Calculated properties

* monoclinic ZrO$_2$ [P2$_1$/c], Ca$_\text{Zr}$–Cl$_\text{O}$ complex, charge -1, on the O site with 3 Zr at 2.05 to 2.16 Å, atom: Ca with 6 O at 2.21 to 2.44 Å and 1 Cl at 2.66 Å, part of the defect: r²SCAN Bader charge of Ca (ground state) 1.56 e
* bulk Al2O3 [R-3c], etch reaction 1/2 Al2O3(s) + 3 HCl(g) + CH3CN(g) → AlCl3(CH3CN)(g) + 1.5 H2O(g): r²SCAN+rVV10 overall reaction energy per atom removed 0.22 eV
* reaction of the F⁻ anion with WO$_2$(OH)–OWO$_2$OH (model compound for WO$_3$) that cleaves the W–O linkage in water, 3 additional explicit waters, etchant concentration 1 mol/L, via initial coordination of the entering group to the metal: LC-ωPBE-D3(BJ)/SMD//B3LYP-D4 (remark: this method missed its lab check; rough, as its top isn't a saddle; the metal has fewer neighbors than in many solids, so may react far more easily than its film; the metal may hold too few waters; ωB97M-V's barriers on metals are below measured ones; forms with a further bridge, which can be much lower, were left out) Gibbs energy barrier at 25 °C (largest rise from the reactants or any minimum reached first) 33.4 kJ/mol, log10 of the Eyring rate per bond in s⁻¹ (25 °C, 1 mol/L of etchant) 6.9
* amorphous indium gallium zinc oxide with an atomic ratio of In:Ga:Zn = 2:3:1, O atom (neighbours Ga at 1.81 Å (which has 4 O), Ga at 1.97 Å (6 O), In at 2.16 Å (6 O)), melt-quench model no. 4, without defects, 1 eV smearing, energy calibration from the experimental ZnO peak position: LAK with a full core hole on r²SCAN geometries (remark: not checked against measurements; a learned potential made the glass) peak cross-section of the O K-edge absorption (1st of 2 peaks) 0.93 Mb, peak cross-section of the O K-edge absorption (2nd of 2 peaks) 0.98 Mb